Calculations on SrRh6SbAs3 (P-6m2, hexagonal) with r2SCAN yield a dNN(Rh–As) of 2.47 Å, a dNN(Rh–Sb) of 2.61 Å and a dNN(Sr–As) of 3.11 Å.

With r2SCAN, we obtain for CaLaZn4 (F-43m, cubic) a distance between nearest zinc atoms of 2.77 Å, a dNN(La–Zn) of 3.26 Å and a dNN(Ca–Zn) of 3.27 Å.

Calculations on Y2Ir3ZnGe4 (P-4m2, tetragonal) with r2SCAN yield a dNN(Ir–Ge) of 2.40 Å, a dNN(Zn–Ge) of 2.53 Å and a dNN(Y–Ge) of 3.18 Å.

Calculations on Ca6Ag5Al (Immm) with r2SCAN yield a dNN(Ca–Ag) of 3.14 Å and a dNN(Ca–Al) of 3.20 Å.

Calculations on La2Rh5P2 (P4/mmm) with r2SCAN yield a dNN(Rh–P) of 2.27 Å and a dNN(La–Rh) of 2.95 Å.

Calculations on SrPtGe3 (I4mm, tetragonal) with r2SCAN yield a dNN(Pt–Ge) of 2.48 Å and a dNN(Sr–Ge) of 3.33 Å.

With r2SCAN+rVV10, we obtain for RbLi2OsCl8 (P-1, triclinic) a dNN(Li–Cl) of 2.25 Å, a dNN(Os–Cl) of 2.28 Å and a dNN(Rb–Cl) of 3.42 Å.

Calculations on La3CO2 (P-3m1, trigonal) with r2SCAN yield a dNN(La–O) of 2.51 Å and a dNN(La–C) of 2.62 Å.

With r2SCAN, we obtain for HfTaIr6 (P4/mmm, tetragonal) a distance between nearest iridium atoms of 2.72 Å, a dNN(Ta–Ir) of 2.75 Å and a dNN(Hf–Ir) of 2.77 Å.

Calculations on Ti2PtAl (F-43m) with r2SCAN yield a dNN(Ti–Al) of 2.72 Å, a dNN(Ti–Pt) of 2.72 Å and a distance between nearest titanium atoms of 2.72 Å.

Calculations on Y2O3 (P21/m, monoclinic) with r2SCAN yield a dNN(Y–O) of 2.20 Å.

With r2SCAN+rVV10, we obtain for C8H10Br2MnN4O2 (C2/c, monoclinic) a dNN(O–H) of 0.97 Å, a dNN(C–H) of 1.08 Å, a dNN(C–N) of 1.33 Å, a dNN(Mn–N) of 2.27 Å and a dNN(H–Br) of 2.37 Å.